Calculated properties

According to r2SCAN meta-GGA, AgNiY<sub>2</sub> (P2<sub>1</sub>/m) has a PDOS(E<sub>F</sub>) of yttrium 4d orbitals per eV per atom of Y of 0.81, a PDOS(E<sub>F</sub>) of nickel 3d orbitals per eV per atom of Ni of 0.26 and a PDOS(E<sub>F</sub>) of silver 4d orbitals per eV per atom of Ag of 0.034. According to r2SCAN+U+rVV10, Cl<sub>4</sub>GeMn (C2/m) has an electron m* (∥ b) of 0.45 m₀, an electron mass parallel to the c-axis of 0.58 m₀ and an electron effective mass perpendicular to the bc plane of 15 m₀. At the r2SCAN with spin–orbit coupling level, Sc<sub>2</sub>Se<sub>4</sub>Sn (Fd-3m) shows a valence-band spin splitting of 0.00 meV, a k-linear spin-splitting coefficient of the valence band of 0.00 eV Å, a conduction band spin-splitting energy of 0.00 meV and a CB spin-splitting coefficient α of 0.00 eV Å. At the r2SCAN meta-GGA level, BaGe<sub>2</sub>Ru (P2<sub>1</sub>/m) shows a free-carrier plasma frequency of 2.75 eV, a square root of the mean-square Fermi velocity of 3.55 ×10⁵ m/s, an interconnect figure of merit ρλ of 25.2 ×10⁻¹⁶ Ω m², a lowest free-carrier plasma energy of 2.34 eV, a largest intraband plasma frequency of 2.95 eV and an electrical resistivity times electron mean free path (ρ·λ) for transport along the best axis of 22.3 ×10⁻¹⁶ Ω m². At the r2SCAN meta-GGA level, Al<sub>3</sub>MnNi<sub>4</sub> (R-3m) shows a B<sub>0</sub> of 170 GPa. At the r2SCAN+U+rVV10 level, Rb2Fe2Br7 (P1) shows a Bader volume averaged over Rb sites of 28.8 Å³, a Bader volume averaged over Fe sites of 13.2 Å³ and a Bader volume averaged over Br sites of 40.1 Å³. At the r2SCAN meta-GGA level, Ga<sub>5</sub>Zn (Cmmm) shows a Ga–Ga nearest-neighbor distance of 2.86 Å and a Zn–Ga nearest-neighbor distance of 2.86 Å. According to r2SCAN meta-GGA, Fe<sub>2</sub>Nb<sub>2</sub>Ta<sub>3</sub> (I4/mmm) has a formation enthalpy of -0.01 eV/atom.